{"compound": "Al3InP2AsSb", "space_group": "Pmm2", "method": "DFT (PBE)", "longitudinal speed of sound in a polycrystal [km/s]": 5.420, "transverse speed of sound in a polycrystal [km/s]": 3.071, "elastic Debye temperature [K]": 347.6}
{"compound": "zinc-blende CdSe", "space_group": "F-43m", "method": "PBE+D3(BJ)", "longitudinal speed of sound in a polycrystal [km/s]": 3.516, "transverse speed of sound in a polycrystal [km/s]": 1.598, "elastic Debye temperature [K]": 174.6, "measured": "CdSe (P63mc): longitudinal speed of sound = 3.57 km/s (single crystal, low temperature, resonant Brillouin scattering), transverse speed of sound = 1.54 km/s (300 K), Debye temperature = 181.7 K (at 0 K)"}
{"compound": "BaMg2Tl", "space_group": "Fm-3m", "method": "PET-OMat-S (machine-learned potential)", "longitudinal speed of sound in a polycrystal [km/s]": 2.451, "transverse speed of sound in a polycrystal [km/s]": 1.200, "elastic Debye temperature [K]": 129.1}
{"compound": "Al6GaBP8", "space_group": "F-43m", "method": "GFN1-xTB (tight binding)", "longitudinal speed of sound in a polycrystal [km/s]": 7.119, "transverse speed of sound in a polycrystal [km/s]": 3.869, "elastic Debye temperature [K]": 470.5}
{"compound": "diamond-cubic Ge", "space_group": "Fd-3m", "method": "PET-OMat-S (machine-learned potential)", "longitudinal speed of sound in a polycrystal [km/s]": 4.708, "transverse speed of sound in a polycrystal [km/s]": 2.888, "elastic Debye temperature [K]": 329.1, "measured": "longitudinal speed of sound = 5400 m/s, transverse speed of sound = 3.26 km/s, Debye temperature = 374 K"}
{"compound": "Sr4H4Br3Cl", "space_group": "I4mm", "method": "DFT (PBE)", "longitudinal speed of sound in a polycrystal [km/s]": 3.726, "transverse speed of sound in a polycrystal [km/s]": 2.137, "elastic Debye temperature [K]": 253.1}
{"compound": "Na2Mg2SbP", "space_group": "Cm", "method": "DFT (PBEsol)", "longitudinal speed of sound in a polycrystal [km/s]": 4.083, "transverse speed of sound in a polycrystal [km/s]": 2.373, "elastic Debye temperature [K]": 258.6}
{"compound": "Al5InP2As3Sb", "space_group": "P1", "method": "PET-MAD-S 1.6 (machine-learned potential)", "longitudinal speed of sound in a polycrystal [km/s]": 5.483, "transverse speed of sound in a polycrystal [km/s]": 3.094, "elastic Debye temperature [K]": 355.5}